First-principles data

Task: estimate the transition-state theory with Eckart tunneling on PW6B95-D3(BJ)//ωB97X-D3(BJ) result for the gas-phase protolysis TiCl4 + CH3OH → Ti(CH3O)Cl3 + HCl (remark: the same calculation in ωB97M-V missed its lab check on rates).
Answer: log10(k∞/cm³ molecule⁻¹ s⁻¹) at 100 °C -16.7, log10(k∞/cm³ molecule⁻¹ s⁻¹) at 200 °C -16.0, log10(k∞/cm³ molecule⁻¹ s⁻¹) at 300 °C -15.5 and log10(k∞/cm³ molecule⁻¹ s⁻¹) at 400 °C -15.2

Task: estimate the transition-state theory with Eckart tunneling on PBE0-D3(BJ)//ωB97X-D3(BJ) result for the gas-phase silylation Pt(CH3)2(cod) + Si2H6 → Pt(SiH3)(CH3)(cod) + SiH3CH3 (cod: 1,5-cyclooctadiene) (remark: not checked against measurements).
Answer: log10(k∞/cm³ molecule⁻¹ s⁻¹) at 100 °C -25.7, log10(k∞/cm³ molecule⁻¹ s⁻¹) at 200 °C -23.6, log10(k∞/cm³ molecule⁻¹ s⁻¹) at 300 °C -22.2 and log10(k∞/cm³ molecule⁻¹ s⁻¹) at 400 °C -21.2

Q: What does transition-state theory with Eckart tunneling on ωB97M-V//ωB97X-D3(BJ) give for the gas-phase formation of Y(SiH3)Cl2 and HCl from YCl3 and SiH4 by silylation (remark: not checked against measurements; in ωB97M-V at 300 °C it's limited by the products' separation, so only an upper bound)?
A: The log10(k∞/cm³ molecule⁻¹ s⁻¹) at 100 °C is -40.0, the log10(k∞/cm³ molecule⁻¹ s⁻¹) at 200 °C is -33.2, the log10(k∞/cm³ molecule⁻¹ s⁻¹) at 300 °C is -28.7 and the log10(k∞/cm³ molecule⁻¹ s⁻¹) at 400 °C is -25.7.

Q: What does transition-state theory with Eckart tunneling on r2SCAN-D4//ωB97X-D3(BJ) give for the gas-phase abstraction Ru(PhEt)(chd) + H → Ru(cyclo[CH2CHCHCHCHCH])(PhEt) + H2 (PhEt: ethylbenzene, chd: 1,3-cyclohexadiene) (remark: not checked against measurements)?
A: The log10(k∞/cm³ molecule⁻¹ s⁻¹) at 100 °C is -9.3, the log10(k∞/cm³ molecule⁻¹ s⁻¹) at 200 °C is -9.6, the log10(k∞/cm³ molecule⁻¹ s⁻¹) at 300 °C is -9.8 and the log10(k∞/cm³ molecule⁻¹ s⁻¹) at 400 °C is -9.9.